Q: What does DFT (r2SCAN) give for Cr1 Se5 Sr3 (space group P63/mcm)?
A: The E_f is -1.72 eV per atom.

Q: What does Meep, on r2SCAN give for 3R-CaSi2 (space group R-3m)?
A: The extinction ratio of the wire grid at 193 nm is 12.8 dB and the pass-axis transmittance of the wire grid at 193 nm is 29 %.

Q: What does r2SCAN+rVV10 give for S1 Sc1 Te1 (space group Cmcm)?
A: The ρ_calc is 4.54 g cm⁻³, the energy relative to competing phases is 92 meV atom⁻¹, the E_coh is 4.80 eV per atom and the Fermi-level density of states is 0.26 per eV per atom.

Task: estimate the r2SCAN+rVV10 result for the (102) surface plane of Ag1 In1 Te4 Zn2 (space group I-42m).
Answer: valence band maximum below the vacuum level 5.35 eV

Q: What does Boltzmann equation in r2SCAN give for Bi1 Rh1 Te1 (space group P213)?
A: The off-diagonal fraction κ_OD/κ_L at 300 K (BTE, r2SCAN) is 0.72 %, the lattice thermal conductivity anisotropy ratio κ_max/κ_min at 300 K (BTE, r2SCAN) is 1.00, the smallest eigenvalue of the κ_L tensor at 300 K (r2SCAN-BTE) is 9.60 W/mK, the ⟨Γ/ω⟩ (phonon BTE, r2SCAN, 300 K) is 0.39 % and the average lattice thermal conductivity at 300 K from the Boltzmann transport equation with r2SCAN is 9.60 W/mK.

Q: What does fully quasi-harmonic phonons in HSE06 (with r2SCAN's k-mesh correction) give for Nb3AsTe3 (space group P63/m)?
A: The directionally averaged coefficient of linear thermal expansion at 300 K from HSE06 within the full quasiharmonic approximation is 9.3 ppm/°C.

Q: What does r2SCAN+rVV10 give for Ga1 Nb1 Zn2 (space group P4/mmm)?
A: The width of the photon-energy interval showing hyperbolic behaviour is 0.00 eV, the metric chroma (C*) is 2, the L* is 72.7, the red–green coordinate a* is 0.00, the colour coordinate b* is -2 and the lowest principal plasma energy is 4.89 eV.

Q: What does r2SCAN+DMFT at 600 K with a fixed double counting, paramagnetic, with an assumed rate for phonons give for FeCo5Ga4 (space group R-3m) (double counting: fixed, bands: r2scan, kelvin: 600)?
A: The DMFT resistivity at 600 K is 196 micro-ohm cm.

Q: What does DFT (r2SCAN) give for Ge1 In1 Se3 (space group R-3)?
A: The calculated electronic band gap is 1.13 eV.

Q: What does DFT (r2SCAN) give for the (110) surface plane of Ca2 Cd1 N2 (space group I4/mmm)?
A: The E_surf is 0.64 J/m².

Task: estimate the the Boltzmann equation for a metal (r2SCAN, scaled by Ziman's formula, with PBEsol's spin-orbit correction) result for NaIrO3 (space group Cmcm).
Answer: phonon contribution to the resistivity at 77 K from Ziman's formula with the r2SCAN functional and any spin-orbit coupling (SOC) correction 4.91 micro-ohm cm

Q: What does r2SCAN+rVV10 give for Mg3 P2 (space group P42/nmc)?
A: The bulk modulus B is 62 GPa.

Task: estimate the DFT (r2SCAN) result for Co1 Rh1 S4 (space group P21/c).
Answer: maximum local magnetic moment 1.62 Bohr magnetons, saturation magnetization 0.26 T, absolute value of the spin polarization at E_F 72 % and E(lowest non-FM order) − E(FM) 20 meV per magnetic atom

Q: What does r2SCAN+rVV10 give for Hg2 S3 Zn1 (space group Cc)?
A: The modulus of rigidity (G) is 19 GPa and the tensile modulus is 52 GPa.

Q: What does hybrid DFT (HSE06) give for Na2 O8 Si3 Zn1 (space group P21)?
A: The ε_s is 7.0.

Q: What does DFT (r2SCAN) give for Bi1 In1 O4 (space group P21/c)?
A: The r2SCAN-calculated ε_inf is 6.10.

Q: What does the Bethe-Salpeter equation for an X-ray absorption spectrum (on r2SCAN's bands) give for perovskite CaSnO3 (remark: at one of O's 2 sites)?
A: The σ_abs at the first O K-edge XAS peak (BSE) is 1.14 Mb.

Q: What does DFT (r2SCAN) give for the (11-20) surface plane of Ba1 Ni1 O3 (space group P63cm) (spin polarization neglected)?
A: The valence band maximum below the vacuum level is 3.89 eV.

Q: What does Meep, on r2SCAN+rVV10 give for Bi4 In1 Se7 (space group R-3m) (gap: own, wavelength: 193, period: 100, width: 30, height: 150)?
A: The extinction ratio of the wire grid at 193 nm is 6.7 dB and the pass-axis transmittance of the wire grid at 193 nm is 20 %.

Task: estimate the DFT (r2SCAN) result for Ca3 Pt1 Zn2 (space group Pnma).
Answer: E_f -0.54 eV per atom

Q: What does Boltzmann equation in r2SCAN give for Ba1 O5 Ti2 (space group Pnma)?
A: The off-diagonal fraction κ_OD/κ_L at 300 K (BTE, r2SCAN) is 13.63 %, the lattice thermal conductivity anisotropy ratio κ_max/κ_min at 300 K (BTE, r2SCAN) is 2.00, the minimum over directions of the r2SCAN lattice thermal conductivity (LTC) at 300 K is 2.67 W/mK, the ⟨Γ/ω⟩ (phonon BTE, r2SCAN, 300 K) is 2.48 % and the average lattice thermal conductivity at 300 K from the Boltzmann transport equation with r2SCAN is 3.85 W/mK.
In experiments on Ba1 O5 Ti2 (C2), the thermal conductivity is 0.0302 W/(cm K), or 3.02 W/(m K) (328.3 K).

Q: What does r2SCAN with the gap of HSE06, with independent particles give for Mg2Ga2Se2S3 (space group P-3m1)?
A: The film extinction coefficient at 532 nm is 0.00 and the 532 nm refractive index (RI) of the film is 2.52.

Q: What does Eliashberg theory (on r2SCAN's linear response, with PBEsol's spin-orbit correction) give for C4 Nb4 Ta1 (space group C2/m) (spin-orbit: if heavy)?
A: The intrinsic coherence length ξ_0 (r²SCAN, SOC-corrected where applicable) is 395 nm and the λ × mean-squared phonon energy from r2SCAN (SOC correction included, if any) is 859 meV².

Q: What does anisotropic Eliashberg theory in r2SCAN give for C1 Ga1 Nd1 (space group C2/m)?
A: The T_c (anisotropic Eliashberg, r2SCAN) is 0.0 K.